Computed values

Calculations on NbRh3(100) on a palladium disulfide (001) substrate with r²SCAN+rVV10 yield a shortest distance across of 2.36 Å and an interface dipole of -0.09 eV.
With r²SCAN+rVV10, we obtain for LaPd3(110) on a rhombohedral lanthanum aluminate (11-20) substrate a shortest distance across of 2.32 Å and an interface dipole of 0.14 eV.
With r²SCAN+rVV10, we obtain for Pt3Te4(0001) on an yttrium orthovanadate (100) substrate a shortest distance across of 3.07 Å and an interface dipole of -0.01 eV.
Calculations on fcc cobalt(100) on a scandium borate (10-14) substrate with r²SCAN+rVV10 yield a shortest distance across of 2.01 Å and an interface dipole of 0.47 eV.
Calculations on P6/mmm LaZn5(10-10) on Cmc21 SrBi2Ta2O9(110) with r²SCAN+rVV10 yield a shortest distance across of 2.01 Å and an interface dipole of 0.89 eV.
With r²SCAN+rVV10, we obtain for zirconium tritelluride (001) on an antimony selenide (100) substrate a shortest distance across of 3.73 Å and an interface dipole of -0.02 eV.
With r²SCAN+rVV10, we obtain for silver subfluoride (10-10) on a tantalum pentoxide (100) substrate a shortest distance across of 2.02 Å and an interface dipole of -0.33 eV.
Calculations on titanium disilicide (111) [Fddd] on a monoclinic alumina(100) substrate with r²SCAN+rVV10 yield a shortest distance across of 2.80 Å and an interface dipole of 0.33 eV.
Calculations on zirconium disilicide (001) on a SrMg2Sb2(10-11) substrate with r²SCAN+rVV10 yield a shortest distance across of 2.67 Å and an interface dipole of 0.71 eV.
With r²SCAN+rVV10, we obtain for iridium oxide (101) on a cubic germanium telluride (110) substrate a shortest distance across of 1.82 Å and an interface dipole of 0.99 eV.
With r²SCAN+rVV10, we obtain for CaAg(001) on a zinc selenide (110) substrate a shortest distance across of 2.63 Å and an interface dipole of -1.60 eV.
With r²SCAN+rVV10, we obtain for P213 PdGa(111) on P63/mmc BN(0001) a shortest distance across of 2.83 Å and an interface dipole of 1.12 eV.